Simulation summary

A surface Ru atom (bonded to 9 Ru, and to O of the adsorbate; 1.2 Å below the adsorbate-free surface's top heavy atom; one of 2 alike) beside reacted MoO2Cl2 (split into ClMoO2 (on O and Ru) and Cl (on Ru)) on Ru(0001), with a quarter layer of O in hcp hollows (2×2) (coverage 0.99 per nm²) was studied in r2SCAN ΔSCF on r2SCAN+rVV10 geometries (remark: its lab check passed, but had no case like this; other products may be lower), where its BE(Ru 3d5/2) relative to the Fermi edge with single-line experimental calibration equals 279.92 eV, its ΔEB(Ru 3d5/2) relative to the substrate line equals -0.08 eV, its initial-state contribution to the Ru 3d5/2 core-level shift relative to the substrate peak equals -0.07 eV and its final-state contribution to the Ru 3d5/2 core-level shift relative to the substrate peak equals -0.01 eV.